Relaxed structures from a DFT study of Sc on Al's site at the threading mixed (a+c) dislocation in AlN (P63mc)

They can include metastable forms and reference structures, such as a clean host or a free molecule. Learned potentials proposed many of the starting structures, and made any amorphous part.

The defect in the dipole's cell (Al335N336Sc, charge +2, net moment 2 μB), relaxed in r2SCAN:
672
Lattice="18.421 -18.8895 1.8583 18.7425 18.8895 -2.6399 0 0 9.9566" pbc="T T T"
N 16.713 11.748 -1.473
N 22.902 11.657 -1.531
Al 27.502 7.224 -1.375
N 19.837 11.701 -1.422
N 21.563 14.376 -1.272
N 15.307 14.516 -1.349
Al 25.947 9.845 -1.239
Al 13.505 9.941 -1.151
N 18.473 14.424 -1.244
Al 24.439 7.209 -1.06
Al 26.072 4.585 -1.015
Al 15.115 7.202 -1.002
Al 22.879 9.871 -0.985
Al 24.467 12.513 -0.991
N 20.382 17.098 -0.978
N 17.295 17.164 -0.976
Al 18.261 7.215 -0.884
Al 21.369 7.203 -0.903
Al 16.659 9.922 -0.942
Al 19.79 9.896 -0.887
Al 15.147 12.659 -0.933
Al 31.373 1.277 -0.756
Al 27.871 2.022 -0.759
Al 16.835 4.515 -0.802
Al 19.957 4.52 -0.768
Al 23.037 4.522 -0.832
Al 18.305 12.601 -0.792
Al 21.41 12.567 -0.813
Al 34.491 0.989 -0.66
Al 24.831 1.852 -0.665
Al 29.574 -0.502 -0.56
Al 18.676 1.82 -0.582
Al 21.759 1.821 -0.6
Al 16.957 15.338 -0.604
Al 20.072 15.283 -0.574
Al 23.577 -0.878 -0.384
Al 26.65 -0.805 -0.393
N 31.887 4.654 -0.281
Al 18.898 18.009 -0.281
Al 9.435 0.451 -0.092
Al 33.443 3.71 -0.101
Al 6.543 0.778 0.044
N 7.098 4.414 -0.023
N 30.452 -4.242 0.054
Al 3.489 0.867 0.055
Al 27.191 -6.25 0.178
Al 13.186 -3.686 0.227
Al 28.633 -3.461 0.153
N 8.84 7.098 0.299
Al 5.43 3.541 0.38
N 29.086 4.548 0.432
N 10.385 4.269 0.475
N 27.472 7.22 0.503
N 10.411 9.914 0.455
Al 30.378 -6.125 0.559
Al 8.625 3.451 0.597
N 25.919 9.878 0.644
Al 11.781 -6.387 0.729
N 8.734 -4.685 0.695
Al 30.675 3.603 0.718
Al 7.197 6.213 0.695
N 11.97 7.117 0.651
N 7.188 -7.283 0.83
N 24.431 7.21 0.828
N 13.528 9.944 0.766
N 32.624 -1.57 0.899
N 26.076 4.554 0.864
Al 29.054 6.361 0.922
N 15.129 7.191 0.91
N 22.862 9.888 0.906
N 24.429 12.554 0.893
Al 10.268 -9.033 1.003
Al 10.297 -3.902 1.042
N 13.675 4.407 0.955
Al 10.368 6.131 1.04
N 18.273 7.21 1.02
N 21.372 7.202 0.993
N 16.669 9.929 0.966
N 19.786 9.906 1.012
N 15.162 12.68 0.976
Al 32.186 -3.431 1.071
N 31.293 1.629 1.14
N 27.909 1.937 1.128
N 16.854 4.494 1.106
N 19.976 4.507 1.132
N 23.051 4.511 1.061
Al 27.49 8.99 1.066
N 18.294 12.622 1.11
N 21.385 12.595 1.084
N 5.837 -4.58 1.202
N 34.458 1.046 1.25
N 24.857 1.827 1.234
Al 11.943 8.975 1.196
Al 8.759 -6.436 1.259
N 29.558 -0.547 1.325
N 12.484 1.605 1.304
N 15.598 1.761 1.304
N 18.696 1.801 1.32
N 21.783 1.805 1.3
Al 25.995 6.343 1.337
N 20.029 15.319 1.325
N 16.919 15.364 1.297
Al 27.633 3.727 1.431
Al 13.559 6.258 1.413
Al 24.42 8.986 1.392
Al 13.529 11.777 1.362
N 7.784 -1.994 1.512
N 20.517 -0.906 1.528
N 23.599 -0.897 1.515
N 26.66 -0.836 1.502
Al 12.155 3.442 1.524
Al 15.082 9.021 1.459
N 4.718 -1.842 1.609
N 11.302 -1.34 1.62
N 14.339 -1 1.615
N 17.429 -0.919 1.56
Al 34.259 -0.797 1.597
Al 16.718 6.315 1.596
Al 19.842 6.314 1.638
Al 22.934 6.309 1.557
Al 18.226 9.014 1.585
Al 21.338 8.991 1.563
Al 22.919 11.65 1.558
Al 16.698 11.728 1.599
N 18.85 18.05 1.616
N 22.324 -14.388 1.703
N 19.211 -14.338 1.719
N 19.241 -3.613 1.748
N 22.338 -3.616 1.728
Al 31.301 -0.566 1.741
Al 15.322 3.583 1.71
Al 24.616 3.636 1.655
Al 19.834 11.686 1.657
Al 15.27 14.464 1.681
Al 7.404 -3.779 1.782
N 25.465 -3.593 1.788
N 9.405 0.483 1.767
Al 18.451 3.615 1.774
Al 21.549 3.614 1.756
N 33.381 3.805 1.783
Al 18.45 14.392 1.821
Al 21.551 14.353 1.808
Al 18.837 -17.98 1.936
N 16.164 -14.267 1.876
N 20.935 -11.686 1.866
N 24.082 -11.735 1.924
N 22.551 -9.019 1.929
N 20.94 -6.316 1.871
N 24.065 -6.322 1.91
N 16.175 -3.634 1.858
N 6.553 0.812 1.933
Al 23.358 0.919 1.94
Al 26.437 0.989 1.885
Al 29.487 1.283 1.882
N 17.839 -11.643 1.969
N 19.433 -8.991 1.955
N 17.844 -6.308 1.958
Al 4.395 -3.651 1.993
N 28.636 -3.47 2.028
Al 14.123 0.833 1.991
N 3.505 0.893 1.954
Al 17.194 0.898 1.983
Al 20.275 0.908 1.972
Al 33.024 2.028 2.015
N 16.346 -8.982 2.132
N 25.697 -9.029 2.052
N 27.216 -6.266 2.087
N 13.159 -3.762 2.092
Al 17.28 17.118 2.097
Al 20.357 17.07 2.097
Al 20.734 -15.296 2.205
N 14.783 -6.345 2.187
Al 19.012 -1.801 2.202
Al 22.093 -1.8 2.179
Al 25.179 -1.768 2.189
Al 28.262 -1.635 2.197
Al 11.168 0.525 2.152
Al 17.674 -15.256 2.285
N 14.769 -11.613 2.251
Al 15.943 -1.824 2.274
Al 9.459 -1.468 2.314
Al 6.326 -1.018 2.274
Al 3.232 -0.926 2.332
N 5.452 3.569 2.287
Al 19.38 -12.579 2.445
Al 22.476 -12.614 2.418
Al 17.744 -4.506 2.448
Al 20.811 -4.507 2.371
Al 23.923 -4.5 2.392
Al 12.9 -1.973 2.376
Al 20.987 -9.901 2.507
N 13.271 -8.977 2.462
Al 19.409 -7.199 2.521
Al 22.506 -7.212 2.489
N 30.411 -6.143 2.483
Al 27.083 -4.426 2.539
N 8.632 3.436 2.481
N 30.374 3.878 2.493
Al 16.327 -12.531 2.639
Al 17.908 -9.877 2.617
Al 24.106 -9.928 2.551
Al 25.645 -7.198 2.595
N 11.726 -6.338 2.606
Al 14.729 -4.555 2.646
Al 8.175 1.602 2.628
Al 5.101 1.744 2.647
N 7.224 6.224 2.603
N 11.735 -11.611 2.691
Al 27.248 -9.946 2.746
Al 16.353 -7.205 2.693
Al 2.02 1.801 2.651
N 10.182 -3.645 2.802
Al 32.001 4.7 2.804
N 28.963 6.376 2.803
Al 14.848 -9.857 2.885
N 10.217 -9 2.882
Al 28.796 -7.127 2.858
N 27.435 8.988 2.95
Al 13.302 -12.5 3.044
Al 13.308 -7.213 3.022
N 32.16 -3.421 2.981
Al 7.096 4.38 3.038
N 10.422 6.123 2.962
N 8.715 -6.344 3.14
Al 11.736 -4.553 3.129
Al 30.436 -4.32 3.101
N 11.977 8.961 3.113
N 25.939 6.318 3.225
Al 11.799 -9.863 3.286
N 27.525 3.684 3.292
N 13.587 6.239 3.324
N 24.389 8.981 3.28
N 13.558 11.791 3.274
N 12.143 3.439 3.42
Al 8.807 7.087 3.359
N 15.101 9.018 3.37
N 22.913 11.663 3.449
Al 10.283 -7.256 3.482
N 34.22 -0.764 3.483
N 24.553 3.599 3.548
Al 29.04 4.673 3.533
N 16.714 6.3 3.501
N 19.82 6.298 3.538
N 22.897 6.289 3.451
N 18.226 9.015 3.489
N 21.323 8.988 3.46
Al 10.375 9.9 3.518
N 16.713 11.749 3.509
N 31.291 -0.507 3.59
N 15.3 3.559 3.617
Al 10.428 4.301 3.56
Al 27.488 7.251 3.605
N 19.842 11.7 3.556
N 15.348 14.518 3.606
N 7.338 -3.699 3.667
N 18.418 3.589 3.677
N 21.504 3.584 3.655
Al 11.954 7.128 3.711
Al 25.953 9.875 3.73
N 18.49 14.421 3.726
N 21.574 14.377 3.703
N 18.839 -17.948 3.838
Al 8.927 -4.61 3.822
N 23.318 0.883 3.841
N 26.421 0.963 3.785
N 29.538 1.362 3.773
Al 13.506 9.941 3.829
Al 7.241 -7.258 3.921
N 4.345 -3.607 3.885
Al 32.627 -1.655 3.948
N 14.094 0.799 3.887
N 17.156 0.864 3.882
N 20.233 0.875 3.873
N 33.005 2.046 3.887
Al 24.438 7.218 3.916
N 11.151 0.551 4.031
Al 13.659 4.453 4.016
Al 26.056 4.587 3.965
Al 15.116 7.203 3.976
Al 16.659 9.922 4.036
Al 22.882 9.876 3.992
Al 24.478 12.526 3.986
Al 15.145 12.661 4.044
N 20.385 17.098 3.998
N 17.302 17.163 4.004
N 20.746 -15.272 4.107
N 18.966 -1.834 4.102
N 22.052 -1.832 4.08
N 25.147 -1.798 4.09
N 28.233 -1.656 4.078
Al 23.031 4.526 4.146
Al 18.262 7.216 4.094
Al 21.369 7.206 4.075
Al 19.792 9.896 4.091
N 17.663 -15.226 4.18
N 15.893 -1.861 4.173
N 9.394 -1.359 4.208
N 6.273 -0.971 4.176
N 3.18 -0.883 4.232
Al 27.874 2.045 4.221
Al 16.835 4.516 4.176
Al 19.956 4.521 4.21
Al 18.31 12.6 4.184
Al 21.415 12.569 4.164
N 19.375 -12.562 4.341
N 22.487 -12.596 4.32
Al 5.846 -4.61 4.292
N 17.697 -4.534 4.341
N 20.776 -4.529 4.271
N 23.898 -4.521 4.297
N 12.873 -2.021 4.256
Al 34.482 0.98 4.31
Al 31.4 1.244 4.307
Al 24.829 1.857 4.313
N 20.979 -9.896 4.406
N 19.38 -7.208 4.416
N 22.494 -7.22 4.393
N 27.064 -4.455 4.439
Al 29.56 -0.482 4.448
Al 12.504 1.681 4.37
Al 15.587 1.793 4.376
Al 18.675 1.821 4.395
Al 21.758 1.823 4.377
Al 17.001 15.338 4.383
Al 20.084 15.282 4.402
N 16.306 -12.507 4.526
N 17.883 -9.871 4.508
N 24.115 -9.926 4.458
N 25.65 -7.212 4.507
N 14.665 -4.591 4.531
N 8.127 1.661 4.522
N 1.975 1.842 4.55
N 5.061 1.787 4.547
Al 17.36 -17.034 4.562
N 16.306 -7.215 4.581
Al 7.724 -2.04 4.6
Al 11.261 -1.226 4.639
Al 17.415 -0.892 4.638
Al 20.493 -0.887 4.605
Al 23.569 -0.877 4.594
Al 26.629 -0.791 4.585
N 27.272 -9.963 4.662
Al 4.684 -1.872 4.684
Al 14.328 -0.949 4.693
N 31.861 4.649 4.665
Al 18.905 18.012 4.697
Al 19.247 -14.371 4.801
Al 22.343 -14.415 4.777
N 14.808 -9.848 4.77
N 28.815 -7.156 4.773
Al 19.228 -3.595 4.828
Al 22.311 -3.6 4.803
N 13.26 -12.451 4.922
Al 20.95 -11.698 4.944
N 13.238 -7.227 4.905
Al 20.932 -6.304 4.949
Al 16.18 -3.607 4.942
Al 25.422 -3.567 4.862
Al 9.435 0.472 4.855
Al 33.42 3.698 4.871
Al 16.225 -14.3 4.976
Al 24.075 -11.746 4.993
Al 19.447 -8.988 5.036
Al 22.545 -9.017 5.004
Al 17.854 -6.294 5.042
Al 24.042 -6.307 4.982
N 11.623 -4.599 4.995
N 30.299 -4.322 4.983
Al 28.57 -3.455 5.044
Al 6.54 0.777 5.02
Al 3.485 0.865 5.033
N 7.093 4.417 4.954
Al 17.88 -11.655 5.056
Al 25.674 -9.029 5.119
N 11.743 -9.866 5.167
Al 16.382 -8.973 5.221
Al 27.179 -6.25 5.156
Al 13.205 -3.686 5.205
Al 14.844 -11.607 5.346
Al 14.808 -6.325 5.281
N 8.837 7.093 5.277
N 10.213 -7.264 5.357
Al 5.427 3.541 5.357
N 29.006 4.635 5.373
N 10.4 9.897 5.435
Al 30.342 -6.171 5.51
N 10.384 4.262 5.454
N 27.454 7.239 5.486
Al 13.319 -8.977 5.554
Al 8.617 3.451 5.568
N 11.97 7.112 5.629
N 25.907 9.873 5.618
Al 11.769 -6.348 5.697
N 8.843 -4.554 5.731
Al 7.193 6.212 5.673
N 13.534 9.933 5.746
Al 11.79 -11.602 5.794
N 7.21 -7.243 5.8
Al 30.576 3.84 5.756
N 26.063 4.558 5.848
N 24.421 7.21 5.804
N 32.646 -1.524 5.854
N 13.673 4.399 5.934
Al 29.033 6.4 5.916
N 15.13 7.185 5.889
N 16.668 9.927 5.944
N 22.858 9.888 5.885
N 24.424 12.557 5.876
Al 10.262 -9.008 5.98
Al 10.414 -3.562 6.001
N 23.045 4.511 6.039
Al 10.367 6.128 6.017
N 18.271 7.208 5.998
N 21.369 7.202 5.971
Al 27.477 8.997 6.049
N 19.785 9.905 5.99
N 15.16 12.689 5.956
Al 32.418 -3.327 6.149
N 27.923 1.969 6.105
N 16.852 4.49 6.084
N 19.973 4.506 6.111
N 18.295 12.623 6.087
N 21.382 12.596 6.06
Al 8.783 -6.37 6.219
N 5.854 -4.569 6.172
N 34.492 1.053 6.216
N 31.404 1.411 6.193
N 24.855 1.834 6.21
Al 11.943 8.97 6.172
N 29.548 -0.527 6.316
N 12.489 1.586 6.286
N 15.594 1.751 6.282
N 18.694 1.799 6.298
N 21.781 1.805 6.278
Al 25.984 6.348 6.317
Al 13.524 11.768 6.341
N 20.035 15.32 6.303
N 16.956 15.364 6.285
Al 27.632 3.76 6.417
Al 13.558 6.254 6.391
Al 15.083 9.016 6.438
Al 24.411 8.982 6.37
N 17.316 -16.997 6.456
N 7.764 -1.944 6.487
N 11.166 -1.574 6.523
N 17.415 -0.921 6.54
N 20.509 -0.906 6.507
N 23.588 -0.895 6.493
N 26.63 -0.808 6.475
Al 12.149 3.44 6.501
Al 22.928 6.309 6.536
Al 21.335 8.99 6.542
Al 22.913 11.649 6.537
N 4.715 -1.838 6.586
N 14.295 -1.013 6.603
Al 34.281 -0.774 6.576
Al 24.608 3.639 6.635
Al 16.717 6.311 6.574
Al 19.84 6.313 6.617
Al 18.225 9.013 6.563
Al 16.697 11.728 6.573
Al 19.833 11.685 6.635
N 18.863 18.054 6.594
N 22.321 -14.388 6.681
N 19.204 -14.341 6.696
N 19.233 -3.613 6.727
N 22.326 -3.616 6.707
Al 31.313 -0.496 6.717
N 9.425 0.522 6.731
Al 15.321 3.578 6.689
Al 21.545 3.614 6.735
N 33.392 3.791 6.741
Al 15.321 14.466 6.702
N 20.933 -11.687 6.844
N 20.937 -6.316 6.849
Al 7.403 -3.728 6.751
N 16.163 -3.638 6.836
N 25.429 -3.586 6.768
Al 18.45 3.613 6.753
Al 18.468 14.389 6.81
Al 21.549 14.352 6.789
Al 18.831 -17.981 6.912
N 16.151 -14.273 6.857
N 24.08 -11.735 6.902
N 17.838 -11.647 6.946
N 19.432 -8.992 6.933
N 22.549 -9.02 6.907
N 17.843 -6.309 6.936
N 24.06 -6.321 6.888
N 28.494 -3.403 6.895
N 6.559 0.82 6.915
N 3.509 0.894 6.932
Al 23.358 0.92 6.918
Al 26.444 1.009 6.86
Al 29.54 1.361 6.88
N 25.695 -9.029 7.03
Al 4.403 -3.649 6.971
Al 14.125 0.826 6.981
Al 17.193 0.897 6.964
Al 20.274 0.907 6.951
Al 33.045 2.013 6.996
N 16.347 -8.986 7.111
N 27.21 -6.256 7.068
N 13.14 -3.792 7.085
Al 28.229 -1.602 7.143
Al 11.172 0.552 7.131
Al 17.298 17.123 7.078
Al 20.364 17.07 7.077
Al 20.731 -15.297 7.183
N 14.772 -11.622 7.23
N 14.783 -6.353 7.166
Al 19.005 -1.802 7.182
Al 22.086 -1.8 7.158
Al 25.168 -1.759 7.167
Al 17.666 -15.261 7.264
Al 15.928 -1.83 7.253
Al 9.354 -1.31 7.274
Al 6.301 -1.004 7.266
Al 3.23 -0.925 7.311
N 5.453 3.574 7.265
Al 19.378 -12.581 7.423
Al 22.475 -12.615 7.396
N 13.279 -8.996 7.437
N 30.402 -6.235 7.427
Al 17.738 -4.508 7.427
Al 20.804 -4.507 7.351
Al 23.907 -4.5 7.373
Al 12.863 -2.008 7.361
Al 20.986 -9.902 7.485
Al 24.105 -9.928 7.529
Al 19.408 -7.2 7.499
Al 22.504 -7.213 7.467
Al 27.051 -4.401 7.501
N 8.629 3.445 7.456
N 30.452 3.683 7.528
Al 16.329 -12.538 7.62
Al 17.909 -9.881 7.596
Al 25.642 -7.196 7.571
N 11.729 -6.409 7.576
Al 14.728 -4.567 7.633
Al 8.173 1.624 7.614
Al 2.025 1.803 7.629
Al 5.102 1.751 7.626
N 7.225 6.23 7.582
N 11.734 -11.61 7.671
Al 27.242 -9.954 7.727
Al 16.355 -7.21 7.672
Al 28.789 -7.15 7.836
N 10.111 -3.847 7.777
Al 31.988 4.607 7.813
N 28.98 6.339 7.798
Al 14.854 -9.868 7.865
N 10.213 -9.015 7.861
Sc 30.337 -4.202 7.904
N 10.422 6.125 7.939
N 27.437 8.969 7.933
Al 13.303 -12.498 8.028
Al 13.32 -7.242 7.998
N 32.317 -3.334 7.994
Al 7.095 4.387 8.018
N 8.693 -6.39 8.098
Al 11.745 -4.668 8.088
N 11.978 8.962 8.089
N 25.94 6.313 8.201
Al 11.801 -9.865 8.264
N 27.564 3.693 8.298
N 13.585 6.237 8.302
Al 8.81 7.092 8.338
N 15.1 9.017 8.349
N 24.381 8.968 8.26
N 13.556 11.792 8.261
N 12.138 3.431 8.396
N 22.896 6.284 8.431
N 21.32 8.985 8.438
Al 10.269 -7.279 8.461
N 34.248 -0.742 8.466
N 24.563 3.597 8.528
Al 10.428 4.306 8.54
Al 29.157 4.601 8.486
N 16.714 6.299 8.48
N 19.82 6.296 8.517
N 18.225 9.014 8.467
Al 10.385 9.913 8.498
N 7.289 -3.678 8.61
N 31.308 -0.516 8.588
N 15.299 3.556 8.595
N 21.506 3.582 8.635
N 18.418 3.588 8.656
Al 11.953 7.13 8.689
N 18.848 -17.946 8.814
Al 8.786 -4.694 8.814
N 23.318 0.882 8.82
N 26.415 0.956 8.762
N 29.499 1.3 8.758
Al 7.22 -7.278 8.904
N 4.334 -3.604 8.864
Al 32.67 -1.629 8.948
N 14.096 0.794 8.872
N 17.156 0.863 8.862
N 20.234 0.874 8.851
N 33.027 2.05 8.874
N 11.16 0.52 8.986
Al 13.656 4.45 8.994
N 20.749 -15.271 9.085
N 15.893 -1.866 9.147
N 18.967 -1.835 9.08
N 22.057 -1.832 9.06
N 25.158 -1.799 9.071
N 28.256 -1.693 9.058
N 17.671 -15.225 9.158
N 12.859 -2.031 9.232
N 9.415 -1.402 9.168
N 6.282 -0.971 9.165
N 3.186 -0.88 9.211
N 19.376 -12.561 9.319
N 22.488 -12.593 9.298
Al 5.829 -4.605 9.275
N 17.694 -4.535 9.32
N 20.78 -4.529 9.25
N 23.914 -4.519 9.28
N 20.98 -9.894 9.384
N 24.117 -9.922 9.436
N 19.381 -7.208 9.395
N 22.497 -7.218 9.371
N 27.124 -4.441 9.433
Al 12.5 1.672 9.358
Al 15.588 1.793 9.359
Al 17.372 -17.032 9.541
N 16.309 -12.512 9.504
N 17.884 -9.873 9.487
N 25.658 -7.206 9.485
N 14.657 -4.594 9.513
N 8.139 1.648 9.497
N 1.98 1.844 9.529
N 5.065 1.789 9.525
N 27.276 -9.955 9.644
N 16.305 -7.22 9.56
Al 7.725 -2.064 9.587
Al 17.415 -0.895 9.616
Al 20.496 -0.889 9.584
Al 4.686 -1.873 9.667
Al 11.279 -1.227 9.699
Al 14.33 -0.955 9.671
Al 19.25 -14.369 9.779
Al 22.344 -14.412 9.756
N 14.808 -9.867 9.75
N 28.84 -7.129 9.76
Al 19.229 -3.596 9.806
Al 22.319 -3.6 9.782
Al 25.446 -3.565 9.841
Al 16.223 -14.307 9.946
N 13.261 -12.512 9.906
Al 20.951 -11.696 9.923
N 13.247 -7.244 9.883
Al 20.933 -6.304 9.927
Al 16.176 -3.609 9.923
Al 17.879 -11.657 10.034
Al 24.076 -11.743 9.972
Al 19.447 -8.988 10.015
Al 22.546 -9.015 9.983
Al 17.853 -6.296 10.021
Al 24.047 -6.307 9.961
N 11.624 -4.638 9.95
N 11.751 -9.888 10.146
Al 25.677 -9.025 10.098
Al 16.379 -8.981 10.2
Al 14.835 -11.632 10.324
N 10.215 -7.289 10.34
Al 14.809 -6.328 10.262
Al 13.323 -8.993 10.536
Al 11.804 -11.63 10.771
N 17.325 -16.992 11.441
